DFT results

| Crystal | Space group | Case | Theory | Remark | Specific surface energy [J/m^2] |
|---|---|---|---|---|---|
| Bi2Mg10Te7 | C2 | (20-1) surface | r2SCAN+rVV10 | - | 0.50 |
| (011̄2) NaScTe₂ surface | P3̄m1 | - | r2SCAN+rVV10 | - | 0.48 |
| BeMoN2 | R3m | (11-20) surface | r2SCAN | - | 2.99 |
| (100) NaSbO₃ surface | C2/c | - | r2SCAN | may be polar | 1.96 |
| (112̄0) Al₂(CN₂)₃ surface | R3̄c | - | r2SCAN | - | 0.65 |
| L12 CrPt3 | Pm-3m | (221) surface | r2SCAN | - | 2.03 |
| (110) TiW₄SiB₂ surface | I4/mcm | - | r2SCAN | - | 3.21 |
| (101̄1) NaBaP surface | P6₃/mmc | - | r2SCAN | may be polar | 0.66 |